Calculated properties

| formula | case | theory | remark | energy of the parent bulk crystal relative to the bulk monoclinic (P21/c) phase [meV per cation] |
|---|---|---|---|---|
| freestanding (001)-oriented tetragonal HfO2 (P42/nmc) thin film with a thickness of 2 cation layers | indices for (a, b, c) = (3.6, 3.6, 5.2) Å, 2 H2O(ads) per 25 Å² on each side | r2SCAN+rVV10 | not checked against measurements | 127.8 |